{"compound": "HfMo4Se9Te", "space_group": "P3m1", "method": "HSE06", "remark": "doubtful: it includes the strain energy of another functional's geometry", "heat of formation [eV per atom]": -0.51}
{"compound": "Sr4AsP11", "space_group": "P1", "method": "HSE06", "heat of formation [eV per atom]": -0.69}
{"compound": "PtCd3", "space_group": "C2/m", "method": "LDA", "remark": "doubtful: it includes the strain energy of another functional's geometry", "heat of formation [eV per atom]": -0.14}
{"compound": "La2AsSb", "space_group": "P4/mmm", "method": "HSE06", "heat of formation [eV per atom]": -1.62}
{"compound": "BeLi2Br4", "space_group": "I-42m", "method": "PET-OMAD-S (machine-learned potential)", "heat of formation [eV per atom]": -1.43}
{"compound": "Cs2ZnCl5", "space_group": "P4/mmm", "method": "MS-B86bl", "heat of formation [eV per atom]": -1.27}
{"compound": "In4AlN5", "space_group": "I-4m2", "method": "MACE-MPA-0+D3(BJ) (machine-learned potential)", "heat of formation [eV per atom]": -0.30}
{"compound": "BaHgSn", "space_group": "P-6m2", "method": "r2SCAN", "heat of formation [eV per atom]": -0.67}
{"compound": "Ir2CoGa", "space_group": "P4/mmm", "method": "HSE06", "remark": "not the ground state; doubtful", "heat of formation [eV per atom]": -0.39}
{"compound": "MgYPdAg", "space_group": "F-43m", "method": "r2SCAN", "heat of formation [eV per atom]": -0.54}
{"compound": "Ti6CN5", "space_group": "R32", "method": "HSE06", "remark": "doubtful", "heat of formation [eV per atom]": -1.29}
{"compound": "BeZn3SeTeS2", "space_group": "Pmm2", "method": "r2SCAN", "heat of formation [eV per atom]": -0.82}
{"compound": "Ba2OTe", "space_group": "P4/nmm", "method": "LDA", "heat of formation [eV per atom]": -2.32}
{"compound": "platinum diboride", "space_group": "Pmmn", "method": "r2SCAN", "heat of formation [eV per atom]": 0.19}
{"compound": "Ba2AgAsO6", "space_group": "I4/m", "method": "N12", "heat of formation [eV per atom]": -1.60}
{"compound": "Li2InRhO4", "space_group": "P2/m", "method": "RPA@r2SCAN", "heat of formation [eV per atom]": -1.67}
{"compound": "MnFePt4Ni4", "space_group": "P2/m", "method": "HSE06", "remark": "not the ground state", "heat of formation [eV per atom]": -0.16}
{"compound": "Zn5Se4Te", "space_group": "R3m", "method": "LDA", "heat of formation [eV per atom]": -0.61}
{"compound": "Cd6S2Te3Se", "space_group": "Cm", "method": "PET-MAD-S 1.6 (machine-learned potential)", "heat of formation [eV per atom]": -0.65}
{"compound": "Cd2Hg2Se3S", "space_group": "C2", "method": "vdW-DF3-opt2", "heat of formation [eV per atom]": -0.36}
{"compound": "Ga4SiGeS2", "space_group": "I-4", "method": "vdW-DF2", "heat of formation [eV per atom]": -0.39}
{"compound": "YHfZn4", "space_group": "P4/mmm", "method": "PET-OMAD-S (machine-learned potential)", "heat of formation [eV per atom]": -0.20}
{"compound": "Rb2GaAlO4", "space_group": "I-4", "method": "PBEsol", "heat of formation [eV per atom]": -2.24}
{"compound": "LiAlSn2O6", "space_group": "R3", "method": "LDA", "remark": "doubtful: it includes the strain energy of another functional's geometry", "heat of formation [eV per atom]": -2.39}
{"compound": "YPdGe2", "space_group": "R-3m", "method": "WC", "heat of formation [eV per atom]": -0.78}
{"compound": "Hf2NiAl3", "space_group": "R-3m", "method": "PET-OMat-S (machine-learned potential)", "heat of formation [eV per atom]": -0.54}
{"compound": "In3GaAs2Sb2", "space_group": "Pmm2", "method": "MS-PBEl", "remark": "doubtful: it includes the strain energy of another functional's geometry", "heat of formation [eV per atom]": -0.16}
{"compound": "Mo4As7P", "space_group": "P3m1", "method": "SCAN", "remark": "doubtful: it includes the strain energy of another functional's geometry", "heat of formation [eV per atom]": -0.23}
{"compound": "NbNiCuAl", "space_group": "P6_3mc", "method": "r2SCAN", "heat of formation [eV per atom]": -0.30}
{"compound": "SrPbHf2O6", "space_group": "Imm2", "method": "LDA", "heat of formation [eV per atom]": -3.28}
{"compound": "Li5NCl2", "space_group": "R-3m", "method": "r2SCAN", "heat of formation [eV per atom]": -1.30}
{"compound": "Co2Pt2IrAl", "space_group": "P4mm", "method": "HSE06", "heat of formation [eV per atom]": -0.47}